[PBE+D3(BJ)] MoReS3Se (#156), under biaxial strain of +1% in the (0001) plane: DOS near E_F (about ±0.2 eV) = 0.449 states/eV per atom, strain energy = 1.956 meV/atom, average in-plane stress (tensile positive) = 1.737 GPa